Simulation summary

The (111) surface of L12 Fe3Pd (Pm-3m) (4.3 Å film) was studied in r2SCAN, where its density of states within about 0.2 eV of the Fermi level equals 0.973 states/eV per atom, its spin polarisation near the Fermi level equals -71.19 % and its largest spin moment on one atom equals 3.167 μB.